Calculated properties

Compound; Space group; Case; Theory; Remark; Result
MgO(100) surface without adsorbates; -; one impact of a neutral 25 eV Ar atom, incident along the normal, on a line that passes 0.62 Å from O at the top and 1.48 Å from Mg at the top, slab at 0 K; r²SCAN molecular dynamics; "not checked against measurements; the total energy wasn't well conserved; one trajectory, not a mean"; "kinetic energy of the reflected argon atom 6.24 eV; kinetic energy of reflected argon normalised to its impact energy (E/E0) 25.0 %"
dissociation of adsorbed CH3C(O)CHCCH2 to adsorbed CH3C(O)CHCCH and H on Sc/Si-terminated ScSi(010) (unit cell with c < a < b); -; -; r²SCAN+rVV10//rev-vdW-DF2; the same calculation in rev-vdW-DF2 missed its lab check; "activation energy from the adsorbed reactant 0.96 eV; TS energy vs. gas-phase reactant -2.99 eV"
Mo substituting for Co at the Σ11 (113)[1-10] symmetric tilt grain boundary in fluorite CoSi2; -; one solute atom per 0.94 nm²; r2SCAN meta-GGA; "not checked against measurements; the fracture surfaces are metastable; the host has moments that may be an artifact"; free-surface segregation energy from its most stable form, off the lattice sites beside an empty Co site, in bulk CoSi2 (negative if bound) (solute at its most stable site on either fracture surface) -2.12 eV
rhombohedral bismuth(III) selenide; R-3m; fluorine interstitial (F_{i}); r²SCAN+rVV10 with HSE06 band edges; "a lower state may be missing; this method missed its lab check"; "upper limit of the stable charge-state range 1 e; lowest stable charge state q -1 e"
gaseous Zr(NEtMe)4; -; name: tetrakis(ethylmethylamido)zirconium (TEMAZ); binary-encounter-Bethe (BEB) theory on G0W0 levels//ωB97X-D3(BJ); not checked against measurements; "total ionization cross section at an incident electron energy of 8 eV 0.177 Å²; total ionization cross section at an incident electron energy of 10 eV 1.74 Å²; total ionization cross section at an incident electron energy of 12 eV 3.80 Å²; total ionization cross section at an incident electron energy of 15 eV 9.21 Å²; total ionization cross section at an incident electron energy of 20 eV 21.0 Å²; total ionization cross section at an incident electron energy of 30 eV 37.5 Å²"
4H-silicon carbide; -; magnesium–boron defect pair (Mg_{Si}–B_{C}), C k site and Si k site, total magnetization 2 μB at defect charge +1 and 1 μB at 0, relaxed to a metastable local minimum at charge 0; HSE06 hybrid DFT; "one charge is never the lowest (negative U); from an extrapolated curve; such barriers missed their lab check, and real ones can be far lower"; classical barrier for electron capture at charge state +1 (configuration-coordinate diagram) 0.16 eV
α-aluminum oxide; -; platinum interstitial (Pt_{i}), spin-polarized, total moment 1 μB at charge state +1 and 0 μB at charge state 0; HSE06 + one-dimensional multiphonon theory; "one vibration describes it poorly; such values missed their lab check badly, and real capture can be far faster"; "hole capture cross-section σp at 300 K via direct multiphonon emission, defect charge q = 0 before capture 1e-23 cm²; hole capture cross-section σp at 150 K via direct multiphonon emission, defect charge q = 0 before capture 7.8e-24 cm²; hole capture cross-section σp at 450 K via direct multiphonon emission, defect charge q = 0 before capture 2.3e-23 cm²; hole trapping coefficient at 300 K via direct multiphonon emission, trap charge state 0 prior to capture 8e-17 cm³/s; Ea of the hole-capture cross-section σp(T) around 300 K (initial charge state q = 0) 0.03 eV"
a shorted capacitor of wurtzite Al0.67Sc0.33N (0001) between W(110) electrodes; -; 8 cation planes thick, ordered alloy with zigzag chains of the rarer cation, bcc W strained to fit the film, abrupt single-domain model, with 2/3 N added for each outermost cation at its top interface, polarized away from the top interface, at the interface that the polarization points away from; r²SCAN+rVV10; "not checked against measurements; an electrode reconstructed"; "film–electrode spacing, measured from the outermost cations to the first electrode plane 3.11 angstrom; buckling of the interfacial electrode plane 1.66 angstrom; total Bader charge in the interface-side half of the electrode slab 11.98 e/nm²; average net charge on the film's outermost nitrogen atoms from Bader analysis -1.73 e; largest outward offset of the film's N from its terminal cation layer 3.66 angstrom"
cubic ZrC (zirconium monocarbide); Fm-3m; zirconium-site rhenium (Re_{Zr}); r2SCAN meta-GGA; -; "Bader charge on Re 1.34 e; Re magnetic moment 0 μB; relaxation volume ΔV_rel -7.6 Å3; minimum Re-C distance 2.10 angstrom"
amorphous mixed oxide of indium, gallium and zinc in the atomic proportions 1:2:1; -; "O atom (bonded to 3 Ga; 2.87 Å from the defect) at an O vacancy holding one H (charge -1; as H on metal; the missing O was bonded to 1 In and 2 Ga; nearest metals Ga at 1.9 Å, In at 2.0 Å, Ga at 2.5 Å, Zn at 2.7 Å and In at 3.1 Å)"; r2SCAN meta-GGA; "not checked against measurements; a learned potential made the glass; metals trap two of the electrons, and in HSE06 such forms are almost never as stable as charge +1; includes a lasting rearrangement of the glass; without the cell's charged background, about 0.2 eV higher per unit of positive charge; with the core hole its sign may differ"; "O 1s BE shift (initial state only) vs. mean O BE of the defect-free film -0.01 eV; ΔEB(O 1s, initial state) with respect to the same site in the defect-free cell -0.11 eV"
indium gallium oxide (amorphous, 1 In per 2 Ga); -; "O atom (bonded to 1 In and 2 Ga; 3.63 Å from the defect) at an O vacancy (charge 0; the missing O was bonded to 3 In and 1 Ga; nearest metals In at 1.7 Å, Ga at 2.1 Å, In at 2.3 Å, In at 2.4 Å and Ga at 3.0 Å)"; r2SCAN meta-GGA; "not checked against measurements; a learned potential made the glass; with the core hole its sign may differ"; "O 1s BE shift (initial state only) vs. mean O BE of the defect-free film 0.67 eV; ΔEB(O 1s, initial state) with respect to the same site in the defect-free cell 0.24 eV"
[V(C4H4O6)(H2O)4]+ in aqueous media; -; "octahedral, triplet, ligand bound by 1 alcohol O and 1 carboxyl O, protonated at alcohol O and carboxyl O; ligand, in any protonation state: L-tartrate"; B3LYP-D4/C-PCM with 12 explicit outer waters; -; "average vanadium–alcohol O bond length 1.866 angstrom; mean coordination bond length ⟨V–O(carboxyl)⟩ 2.041 angstrom; mean V–O(water) bond distance 2.077 angstrom; number of solute–outer water hydrogen bonds with the solute as donor 8; number of solute–outer water hydrogen bonds with the solute as acceptor 6"
indium zinc oxide (amorphous, 2 In per 1 Zn); -; Zn atom (bonded to 4 O at 1.96 to 2.03 Å), defect-free quenched configuration #8; r²SCAN with semicore states; "such values missed their lab check; a learned potential made the glass"; ⁶⁷Zn quadrupole coupling constant (C_Q) 12.7 MHz
Rh(acac)(CO)2* → Rh(CO)2* + acac* on Rh(211) with 7.3 CO nm⁻² preadsorbed; -; 1.78 nm² cell, acac: acetylacetonate; optB88-vdW//rev-vdW-DF2; "the same calculation in rev-vdW-DF2 missed its lab check on clean surfaces' barriers; it binds differently on the clean surface"; difference in gas-referenced transition-state energy between the covered and clean surfaces (covered − clean) 1.98 eV
indium gallium oxide (amorphous, 2 In per 1 Ga); -; "O atom (bonded to 3 In and 1 Ga; 3.68 Å from the defect) at interstitial H (charge -1; as a hydroxyl; nearest metals Ga at 2.4 Å, In at 2.5 Å, In at 2.7 Å, In at 2.9 Å and In at 3.0 Å)"; r2SCAN meta-GGA; "such values missed their lab check; a learned potential made the glass; the structure isn't a minimum in HSE06; it may ionize in a larger cell; metals trap two of the electrons, and in HSE06 such forms are almost never as stable as charge +1"; "¹⁷O quadrupole coupling constant (C_Q) 2.01 MHz; ηQ 0.56"
cubic BN (F-43m) with Si at 3.12% of the B positions and a dopant density of 2.7 × 10²¹ /cm³; -; neutral dopants arranged periodically, fixed undoped r2SCAN cell, without spin-orbit interaction; HSE06 on r²SCAN geometries; this method missed its lab check; "rigid-band electron optical effective mass of the undoped host at equal carrier density 0.431 m_e; unscreened plasmon energy of the undoped host at matched electron density in the rigid-band approximation (RBA) 2.92 eV"
an extra Ni atom in amorphous SiBCN with 8% H; -; mean over cells' lowest sites; DD-PBE0 on r²SCAN geometries; "not checked against measurements; the glass is a bond-switching model; the guest binds to a flaw of the glass in some cells; charge or spin leaves the guest in some cells"; E(1+/0) - E_VBM 2.07 eV
reaction cyclo[C(C)CHCHCHCH]* → CHCHC(C)CHCH* on Si-terminated HfSi(210) (axes b < c < a); -; -; rev-vdW-DF2; this method missed its lab check; activation energy from the adsorbed reactant 1.36 eV
reconstructed bare β-Si3N4(0001) after substitution of Br for N (1.3 N sites per nm², 3 Br per site); -; 1.50 nm² surface cell; r²SCAN+rVV10; a rebuilt layer, which a real surface needn't reach; "avg. Bader partial charge, added Br on 1 Si -0.72 e; d(Br-Si), mean for added Br bonded to 1 Si 2.195 angstrom"
(10-14)-oriented FeCl2 surface; -; reaction Fe(CH3)2* → Fe vacancy + Fe(CH3)2(g) at a top Fe atom (originally bonded to 5 Cl), 1.50 nm² surface cell; rev-vdW-DF2//r²SCAN+rVV10; "not checked against measurements; another spin state is close in energy; includes a rearrangement of the surface; its electronic state is in doubt; the vacancy's form may be peculiar to r2SCAN+rVV10"; energy cost of releasing the etch product from the surface into the gas phase 2.20 eV
α-cristobalite SiO2(101) surface with 4.9 single silanol groups per nm²; -; "N atom (in C4H12NOSi; bonded to H, C and Si; accepting an H bond from O, donating an H bond to O) of the adsorbed product of the step O-SiH2(NHtBu)* + OH → O-SiH(NHtBu)(OH)* + H (earlier: SiH2(NHtBu)2 binds at O-H and loses NHtBu as tBuNH2), 0.61 nm⁻² coverage"; r²SCAN on r²SCAN+rVV10 geometries; the product may have lower forms; "net Bader charge of the nitrogen atom in the ground state -1.56 e; q_Bader(N) with the core hole (hole charge included) -1.38 e; gain in QTAIM electron population of the adsorbate due to the core hole (exaggerates the charge transfer) 0.15"
the reaction MoOF4* → MoF4* + O* on Mo(110) precovered with 10.7 O per nm²; -; 1.12 nm² cell; optB88-vdW//rev-vdW-DF2; "the same calculation in rev-vdW-DF2 missed its lab check on clean surfaces' barriers; the layer has a lower arrangement that the search missed; the layer rearranges into a higher form than its reference, and a lower one may exist"; "TS energy vs. gas-phase reactant -0.84 eV; difference in gas-referenced transition-state energy between the covered and clean surfaces (covered − clean) 2.75 eV"
the gas-phase dissociative electron attachment e⁻ + NbF5(PMe3) → NbF4(PMe3) + F⁻; -; -; r²SCAN-D4//ωB97X-D3(BJ); not checked against measurements; 0 K thermochemical threshold energy 2.33 eV
GaAl3P4; P-43m; Ca on Ga's site, an ordered alloy; r²SCAN with HSE06 band edges + a polaron self-interaction correction; "not converged with the cell's size; may be too deep; this method missed its lab check"; "E(0/1-) - E_VBM 0.52 eV; E_CBM - E(0/1-) 1.79 eV"
amorphous Si2N2O surface with 1.7 NH2/nm², 3.4 OH/nm² and 3.4 NH/nm²; -; etch step (*N)(*O)2Si(OH) + H2O(g) + H2O(g) → (*N)(*O)Si(OH)2 + *OH + H2O(g) (H2O breaking the Si-O back bond, with a second H2O as the proton's relay), reacting Si initially has nearest neighbors O at 1.62, 1.63 and 1.63 Å and N at 1.71 Å and loses its bond to the one at 1.63 Å, 1.18 nm² cell; rev-vdW-DF2//r²SCAN+rVV10; "r2SCAN+rVV10 missed its lab check on barriers; its edge-sharing tetrahedra may be unusually reactive; one patch of a glass that a learned potential made; one site of one small amorphous model; the surface is metastable, as it has a lower form"; "activation energy from the adsorbed state 1.05 eV; relative TS energy (separated reactants = 0) -0.44 eV; reverse barrier from the adsorbed products 0.51 eV"
reaction HCHO* → CH2* + O* on Ru(0001) precovered with 1.3 COD per nm²; -; 1.59 nm² cell, cod: 1,5-cyclooctadiene; r²SCAN+rVV10//rev-vdW-DF2; the same calculation in rev-vdW-DF2 missed its lab check on clean surfaces' barriers; "activation energy from the adsorbed reactant 0.95 eV; Ea of the reverse step, with the products adsorbed apart as the reference 2.12 eV"
antipolar Pbca phase of ZrO2; -; epitaxially strained to the (101) plane of the polar phase at +1% biaxial strain, in its own lowest-energy orientation; DFT (PBEsol); not checked against measurements; energy above the polar Pca2_1 film -7.6 meV per formula unit
gallium zinc oxide (amorphous, 1 Ga per 5 Zn); -; "O atom (bonded to 1 Ga and 3 Zn; 2.82 Å from the defect) at an O vacancy (charge 0; the missing O was bonded to 4 Zn; nearest metals Zn at 1.6 Å, Zn at 1.7 Å, Zn at 1.7 Å, Zn at 2.0 Å and Zn at 3.1 Å)"; r2SCAN meta-GGA; "not checked against measurements; a learned potential made the glass; with the core hole its sign may differ"; "O 1s BE shift (initial state only) vs. mean O BE of the defect-free film 0.10 eV; ΔEB(O 1s, initial state) with respect to the same site in the defect-free cell 0.07 eV"
bare (10-10) face of GaN; -; "surface Ga atom (bonded to 3 N, and to O of the adsorbate; 0.1 Å below the adsorbate-free surface's top heavy atom) beside intact adsorbed hexafluoroacetylacetone (enol), 1.01 nm⁻² coverage"; r²SCAN ΔSCF on r²SCAN+rVV10 geometries; "its lab check passed, but had no case like this; its calibration, in a metal, may not carry over; at best metastable, as a reacted form is lower"; Ga 2p3/2 BE (vs. E_vac of the adsorbate-free surface, one-point calibration to experiment) 1122.01 eV
a-HfO2 on a-In3GaZn2O8; -; "In atom (bonded to 5 O at 2.09 to 2.25 Å; 2.4 Å from the defect's centre; 0.5 Å into the amorphous In3GaZn2O8 from the interface) at an O vacancy with added 2 H (charge +4; 2.1 Å into the amorphous In3GaZn2O8 from the interface) in a stack"; HSE06 hybrid DFT; "one small model of the interface; includes a wider rearrangement of the stack; the passivant doesn't stay bonded at the defect"; ground-state IAO charge of In 1.17 e
interstitial O near the interface of amorphous Al2O3 on amorphous InGa3Zn2O8; -; 6.9 Å into the amorphous InGa3Zn2O8 from interface 2, bonded to 2 O at charge +2, bonded to 1 Ga + 2 In at charge -2; HSE06 hybrid DFT; "one site in one model; a metastable level; includes a wider rearrangement of the stack; the defect moves or rebonds away from this site; not converged with the cell's size; its depth differs with its charge; this method missed its lab check; includes rebonding"; "vertical charge transition level above the VBM of amorphous InGa3Zn2O8 (charge -1 → -2) 2.89 eV; E_rel (q: -1 → -2, after the vertical transition) 1.55 eV; vertical charge transition level above the VBM of amorphous InGa3Zn2O8 (charge -2 → -1) 0.29 eV; E_rel (q: -2 → -1, after the vertical transition) 1.05 eV; ΔQ (-1/-2) 7.4 amu^½ Å"
wurtzite ZnO; P63mc; Ru on Zn's site, net spin 1 μB at charge +3 and 0 μB at charge +2; DD-r²SCAN + one-dimensional multiphonon theory with HSE06 coupling; "from an extrapolated curve; other routes probably dominate; such values missed their lab check badly, and real capture can be far faster"; electron capture cross-section σn at 300 K via direct multiphonon emission, defect charge q = +3 before capture 2.8e-24 cm²